DFT results

LiNbP2O8 (C2/m, No. 12) / DFT (r2SCAN) / energy separation ΔE to the next valence band: 0.21 eV
InPd2Y4Ge4 (C2/m, No. 12) / DFT (r2SCAN) / bulk modulus B: 95 GPa
Ca5Ni2Sb (I4/mcm) / DFT (r2SCAN) / C_abs/V of a small sphere in water (400–700 nm): 21 μm²/μm³ / C_abs/V of a small sphere in water (700–1350 nm): 9.6 μm²/μm³
PdRhGe (Pnma, No. 62) / DFT (r2SCAN) / Rh 4d PDOS per atom integrated over occupied states: 8.4 / occupied Rh 4d band center relative to the Fermi level: -2.62 eV / Pd 4d PDOS per atom integrated over occupied states: 9.3 / occupied Pd 4d band center relative to the Fermi level: -3.08 eV / Ge 4s PDOS per atom integrated over occupied states: 1.4 / occupied Ge 4s band center relative to the Fermi level: -9.60 eV